When tetragonal ordered AlAs0.5Sb0.5 in #115 (+1.5% biaxial strain in the (001) plane) is calculated with PBEsol on HSE06 bands + spin-orbit coupling (remark: doubtful), the μh (300 K, perpendicular to the strained plane) is 285.2 cm²/(V s).